First-principles data

Calculations on ordered GdPd2Si0.5Ge1.5 (Amm2, no. 38) with PBEsol yield a V/N of 17.7 Å3/atom.